Computed values

amorphous In-Zn oxide (In:Zn = 1:2), O atom (bonded to 3 In and 1 Zn; 2.49 Å from the defect) at interstitial H (charge -1; as H on metal; nearest metals Zn at 1.8 Å, In at 1.9 Å, In at 2.3 Å, Zn at 2.8 Å and Zn at 3.2 Å); DFT-r2SCAN (remark: such values missed their lab check; a learned potential made the glass; usually not the lowest form at this charge; includes a lasting rearrangement of the glass; the sign means little, as η is near 1); electric quadrupole coupling constant C_Q of the O-17 nucleus 1.67 MHz; EFG tensor asymmetry 0.91
uncovered Si(100)-p(2×2) with buckled surface dimers, reaction CoCp2 → Co(C5H5)* + C5H5* (dissociative adsorption), 1.18 nm² slab cell; r2SCAN+rVV10 (remark: not checked against measurements); E_ads of the unreacted molecule (negative = bound) -2.32 eV; energy change from the separated reactants to the product, at the best site located -3.02 eV
bare bixbyite In2O3(111), C atom (bonded to H, N and C; one of 2 alike) of intact adsorbed pyridine, coverage 0.56 per nm²; HSE06 ΔSCF on r2SCAN+rVV10 geometries (remark: less sure, as electrons probably drifted into a level that the hole pulls down); EB(C 1s) (adsorbate-free surface E_vac = 0, calibrated to one experimental line) 291.53 eV
CuAl2 (I4/mcm, tetragonal), Al monovacancy complexed with the F interstitial; LAK + defect scattering theory (remark: not checked against measurements); direction-averaged residual resistivity per atomic percent in the dilute limit 12.4 μΩ cm per at.%
anatase (TiO2), Ni at the Ti position, charge -1, spin 1/2, about D2d symmetry, nucleus: Ti with 6 O at 1.93 to 2.03 Å, 2.99 Å from the atom with the most spin, mean of 4 alike; DD-PBE0 on HSE06 geometries (remark: hardly checked against measurements for such a metal); A_iso(⁴⁷Ti) 0.40 MHz; axial component of the ⁴⁷Ti hyperfine tensor, (A∥ − a_iso)/2 -0.20 MHz
amorphous Ga-Zn oxide (Ga:Zn = 1:1), Ga atom (neighbours O at 1.82, 1.93 and 1.94 Å; H at 1.54 Å; nearest metal Zn at 3.09 Å; 1.54 Å from the defect) at an O vacancy holding one H (charge +1; as H on metal; the missing O was bonded to 2 Ga and 1 Zn; nearest metals Ga at 1.8 Å, Ga at 2.7 Å, Zn at 3.0 Å, Zn at 3.5 Å and Ga at 3.6 Å); LAK ΔSCF on r2SCAN geometries (remark: not checked against measurements; a learned potential made the glass; without the cell's charged background, about 0.2 eV higher per unit of positive charge); Ga 2p core-level binding energy shift relative to the Ga average in the defect-free film 0.46 eV
a-InZnO (In:Zn = 1:5), O atom (bonded to 1 In and 4 Zn; to 4 Zn without the defect; 3.81 Å from the defect) at an O vacancy holding one H (charge -1; as H on metal; the missing O was bonded to 2 In and 2 Zn; nearest metals Zn at 1.8 Å, In at 2.3 Å, In at 2.4 Å, Zn at 2.7 Å and Zn at 3.6 Å); LAK on r2SCAN geometries (remark: such values missed their lab check; a learned potential made the glass; it may ionize in a larger cell; metals trap two of the electrons, and in HSE06 such forms are almost never as stable as charge +1); electric quadrupole coupling constant C_Q of the O-17 nucleus 2.68 MHz
rearranged form of amorphous Si3N4 with F and NH, one impact of a neutral 50 eV Ar atom, incident along the normal, on a line that passes 0.33 Å from H 1.0 Å below the top and 0.78 Å from N 1.8 Å below the top, slab at 0 K, at the moment of the greatest force on the projectile; DFT-r2SCAN (remark: not checked against measurements; one trajectory, not a mean; a learned potential made the glass); potential energy U, with U = 0 for the slab at rest and the projectile infinitely far away 11.43 eV
antipolar orthorhombic (Pbca) Hf0.5Zr0.5O2 doped with 6.25 cat.% Lu, charge-compensated by oxygen vacancies on 1.56% of the O sites, in-plane lattice fixed to the polar phase's (001) plane at 0% biaxial strain, most stable orientation of this phase, one Hf15Zr15Lu2O63 special quasirandom structure; r2SCAN+rVV10; mean net Bader charge of Lu 2.21 e; mean net Bader charge of Hf 2.73 e; mean net Bader charge of Zr 2.69 e; mean net Bader charge of O -1.36 e
clean Al(111) single-crystal surface, ordered monolayer of the carboxylic acid C19H38O2 (R-COOH → RCOO* + ½ H2, R = octadecyl), 1-molecule cell, 4.84 molecules/nm²; r2SCAN+rVV10 on rev-vdW-DF2 geometries (remark: this kind of calculation missed its lab check; such changes were mostly too negative; a thicker slab binds a little more weakly); overlayer-induced change in work function ΔW -2.07 eV
SiO2(101) (α-cristobalite, 4.9 single silanols/nm²), band of the scissor of CH2 bonded to two C (mixed with the bend of CH bonded to two C and Ir; C-C stretch of CH bonded to two C and Ir; 5 modes per cell) at the reacting site after the step O-H* + Ir(EtCp)(cod) → O-Ir(cod)* + EtCpH (cod = 1,5-cyclooctadiene), lateral cell size 1.6 nm²; DFT-PBEsol (remark: not checked against measurements; another conformer than in r2SCAN+rVV10; the product may have lower forms); surface-normal component of the infrared intensity per cell 8.4 km/mol
Ta (Im-3m), randomly placed Ir atoms on Ta sites, 12.0 per 100 lattice sites; DFT-PBEsol; r.m.s. atomic displacement √⟨u²⟩ relative to the lattice sites 0.05 angstrom; largest principal lattice strain in any cell vs. the perfect crystal at the same volume (±2 points) 0.2 %
WC (P-6m2, hexagonal), WC prototype, fully relaxed shear in the (0001)[2-1-10] slip system; DFT-r2SCAN; lowest phonon frequency at 14% shear strain (small-supercell wavevectors, translational modes excluded, negative if imaginary) 3.85 THz
amorphous indium gallium zinc oxide with an atomic ratio of In:Ga:Zn = 3:1:2, nearest metal to an H on metal at an O vacancy holding one H (charge -1; with two electrons trapped on metals); HSE06 ΔSCF on r2SCAN geometries (remark: not checked against measurements; a learned potential made the glass; without the cell's charged background, about 0.2 eV higher per unit of positive charge; most sites may ionize in a larger cell; most sites are probably less stable than at charge +1); mean Ga 2p core-level binding-energy shift over 4 Ga sites (relative to the Ga mean in the defect-free film) -0.03 eV; Ga 2p XPS binding-energy shift from the element's average in the defect-free film (lowest of 4 sites occupied by Ga) -0.33 eV; Ga 2p core-level shift (CLS) from the mean Ga 2p BE of the defect-free film, maximum across the 4 sites that are Ga 0.58 eV; mean Zn 2p core-level binding-energy shift over 9 Zn sites (relative to the Zn mean in the defect-free film) 0.12 eV; Zn 2p XPS binding-energy shift from the element's average in the defect-free film (lowest of 9 sites occupied by Zn) -0.48 eV; Zn 2p core-level shift (CLS) from the mean Zn 2p BE of the defect-free film, maximum across the 9 sites that are Zn 0.49 eV
otherwise bare AlN(10-10) surface, reaction B(C2H5)3(g) + NH2* → NH(B(C2H5)2)* + C2H6(g) (exchange with a surface group; the two bonds swap partners) at a surface Al atom, with H bound to one N next to the site, in a cell of 1.23 nm²; HSE06-D3(BJ)//r2SCAN+rVV10 (remark: its k-points omit Γ, so the gap may be too wide); lowest unoccupied eigenvalue of the final-state slab (E_vac = 0, any gas-phase product removed) -2.02 eV
substitutional zinc (Zn_Hf) near the interface in an amorphous HfO2-on-InGa3Zn2O8 stack, both layers amorphous, interface 2, depth 2.5 Å into a-HfO2, 6 oxygen neighbors; DFT-HSE06 (remark: one site in one model; a metastable level; not converged with the cell's size; this method missed its lab check; includes rebonding); vertical trap level ET − EV(a-InGa3Zn2O8) for charge -1 → -2 2.97 eV; energy gained by relaxing the defect in charge state -2 from the geometry of charge state -1 1.82 eV; configuration-coordinate difference ΔQ between the -1 and -2 charge states 9.3 amu^½ Å
O vacancy near the SiO2/polar-GaN interfaces, 3.0 Å into the amorphous SiO2 from interface 1, the Ga face, (0001), of GaN against SiO2, total charge +1, reaction: Si-H-Si → Si-Si + H on a nearby anion; r2SCAN + harmonic transition-state theory (remark: one path at one site in one model; the products have a lower arrangement; only H's modes are counted; no tunnelling; not checked against measurements); reverse H/D kinetic isotope effect at 125 °C 4.3; reverse H/D kinetic isotope effect at 400 °C 2.5
oxygen interstitial defect in amorphous In-Ga-Zn oxide of metal composition In:Ga:Zn = 2:3:1, where the defect of charge 0 is a peroxide species, first O coordinated to Ga at 2.09 Å and In at 2.26 and 2.42 Å, second to In at 2.18 and 2.28 Å; DD-PBE0 (remark: a learned potential made the glass; not checked against measurements, and a related check on crystals missed; a single hole may be bound too weakly; one site in one model; includes a lasting rearrangement of the glass; a lower form of another sort isn't counted); (0/-) thermodynamic transition level below the conduction band edge 1.22 eV; (-/2-) thermodynamic transition level below the conduction band edge 2.15 eV; (0/-) thermodynamic transition level above the valence band edge 2.63 eV; (-/2-) thermodynamic transition level above the valence band edge 1.70 eV
hydroxylated hexagonal La2O3(0001), with 10.0 OH per nm², band of the O-H stretch of weakly hydrogen-bonded OH bonded to three La (the lower in wavenumber of 2 such; one mode per cell) at the reacting site before the step O-H* + MoO2Cl2 → O-MoO2Cl* + HCl, 1.2 nm² cell; DFT-PBEsol (remark: such values missed their lab check in r2SCAN+rVV10; one of several forms of this termination); wave number (harmonic) 3501 cm-1
protonolysis reaction RhF6(g) + HCOOH(g) → Rh(HCOO)F5(g) + HF(g); ωB97M-V//ωB97X-D3(BJ) (remark: this method missed its lab check on activation energies); transition-state enthalpy at 298 K relative to the separated reactants, quartet path, step 3 of 3 -18.2 kJ/mol
zinc-blende GaAs, Ga-on-As antisite defect complexed with an As-on-Ga antisite defect, charge +1, spin 1/2, about Cs symmetry, nucleus: As with 4 Ga at 2.45 to 2.46 Å, 3.97 Å from the atom with the most spin, mean of 2 alike; r2SCAN on HSE06 geometries (remark: probably depends on the cell's size; sensitive to the k-mesh); Voronoi atomic spin population ρ 0.020 electrons
amorphous As2Se3, one NO molecule, at one cell's bottleneck, centred 1.83 Å from the nearest atom of the undisturbed glass, closest contact N to Se 2.56 Å; PBE0-D3(BJ) on r2SCAN+rVV10 geometries (remark: not checked against measurements; a learned potential made the glass; the search can miss sites where the gas takes an electron or reacts; a lower path may be missing); ETS − E_gas for permeation (TS: highest point of the easiest path through the glass, gas: free-gas reference state) 0.75 eV; diffusion energy barrier ΔE_diff (top of the easiest pathway through the glass, with the lowest-energy site as zero) 0.95 eV
reaction NiCp2(g) + 10 H2O2(g) → Ni(s) + 10 CO2(g) + 15 H2(g); RPBE//rev-vdW-DF2 (remark: this method missed its lab check, putting depositions too far uphill); ZPE-uncorrected reaction energy (electronic energies only) -28.68 eV; reaction Gibbs energy at 200 °C with all gaseous species at partial pressures of 1 bar -39.09 eV; reaction Gibbs energy at 300 °C with all gaseous species at partial pressures of 1 bar -40.68 eV; reaction Gibbs energy at 400 °C with all gaseous species at partial pressures of 1 bar -42.30 eV
4H-SiC (P63mc, hexagonal), F interstitial complexed with Ti at the Si position, 4H polytype, charge +1, nearly C3v symmetry, atom: the defect's F, with 1 C and 1 Ti as neighbours; DFT-r2SCAN; highest local vibrational mode (LVM) frequency with only this atom allowed to move 822 cm-1; Einstein-oscillator wavenumber ν̃_E for one atom vibrating along its second-stiffest axis in an otherwise rigid lattice 154 cm-1; single-atom vibrational frequency in the softest direction with all other atoms frozen 142 cm-1
a-InZnO (In:Zn = 1:1), O atom (of a hydroxyl; neighbours In at 2.12 Å (which has 6 O), In at 2.18 Å (6 O); H at 1.007 Å; 1.01 Å from the defect) at interstitial H (charge -1; as a hydroxyl; nearest metals In at 2.5 Å, In at 2.7 Å, In at 2.8 Å, In at 2.8 Å and In at 3.1 Å); r2SCAN ΔSCF (remark: a learned potential made the glass; it may ionize in a larger cell; metals trap two of the electrons, and in HSE06 such forms are almost never as stable as charge +1; without the cell's charged background, about 0.2 eV higher per unit of positive charge); O 1s core-level binding energy shift relative to the O average in the defect-free film 1.02 eV
SiO2/Si(001) (model 3), Si dangling bond (backed by three Si, a centre of the Pb family) with added O near the interface, in the silicon, 0.9 Å away from interface 1; HISS (remark: one site in one model; the site was built around H, so may be tight; a lower structure may be missing; the passivant also bonds to other atoms; includes a wider rearrangement of the stack; not checked against measurements); E_bind of O (isolated-atom reference, positive = stable against loss of the atom), same charge +1 with and without the atom 7.82 eV; binding energy relative to an isolated O atom with the Fermi level at the Si valence band maximum (positive = bound) 7.82 eV
amorphous-phase ZrSiO4, reaction Si-O + H2 → Si-H + H-O of one molecule with one Si-O bond, at one 1.59 Å bond between the attacked Si (bonded to 4 O) and the leaving O (bonded to 1 Si and 1 Zr, bond angle 126°), selected for its low transition state; PBE0-D3(BJ) on r2SCAN+rVV10 geometries (remark: a learned potential made the glass); theoretical Eg(Γ) before the molecule arrives 6.33 eV; theoretical Γ-point band gap of the supercell in the pre-reaction complex 6.32 eV
PdSi (Pnma), free-standing 1.23 nm thick (001) film, 16 atomic layers, both faces Si-terminated and cut 0.73 Å above the next Pd layer; DFT-r2SCAN; Fermi-level DOS per atom 0.510 states/(eV atom)
tin-doped Hf0.5Zr0.5O2 in the polar Pca2_1 phase, Sn on 6.25% of cation sites, in-plane lattice fixed to the polar phase's (001) plane at +2% biaxial strain, most stable orientation of this phase, one Hf15Zr15Sn2O64 special quasirandom structure; DFT (LDA) (remark: not checked against measurements); energy difference from the polar Pca2_1 film, E − E_film(Pca2_1) -11.7 meV per formula unit
gaseous AlMe3(OH2), name: aquatrimethylaluminium; binary-encounter-Bethe (BEB) theory on G0W0 levels//ωB97X-D3(BJ) (remark: not checked against measurements); total electron-impact ionization cross section at 70 eV 16.1 Å²; total electron-impact ionization cross section at 100 eV 15.4 Å²; total electron-impact ionization cross section at 200 eV 12.0 Å²; total electron-impact ionization cross section at 500 eV 6.89 Å²; total electron-impact ionization cross section at 1000 eV 4.15 Å²
protonolysis reaction AlH(CH3)2(g) + CH3CH2OH(g) → AlH(CH3CH2O)(CH3)(g) + CH4(g); transition-state theory with Eckart tunneling on ωB97M-V//ωB97X-D3(BJ) (remark: this method missed its lab check on rates; overstated, as the saddle lies below the reactants); log10 of the ratio of reaction rate to collision rate at 100 °C in the high-pressure limit -3.0; log10 of the ratio of reaction rate to collision rate at 200 °C in the high-pressure limit -3.6; log10 of the ratio of reaction rate to collision rate at 300 °C in the high-pressure limit -3.9; log10 of the ratio of reaction rate to collision rate at 400 °C in the high-pressure limit -4.2
substitutional aluminum (Al_Hf) near the interface in an amorphous HfO2-on-Al2O3 stack, both layers amorphous, interface 2, depth 2.2 Å into a-HfO2, 6 oxygen neighbors; HISS (remark: one site in one model; shallow levels aren't counted); stable charge state q at EF = EV (amorphous HfO2) 1 e; stable charge q with the Fermi energy at the amorphous HfO2 conduction-band edge -1 e